Si₂N₂O [#36], uniaxial [100] strain of +2%, laterally clamped
functional: PET-MAD-S 1.6 (machine-learned potential)
strain energy: 4.601 meV per atom
uniaxial tensile stress (negative in compression): 6.287 GPa

TiNiSi-type MnNiGe, uniaxial strain ∥ [010]: +3.6%
functional: PET-OMat-S (machine-learned potential)
strain energy: 4.398 meV per atom
uniaxial tensile stress (negative in compression): 3.080 GPa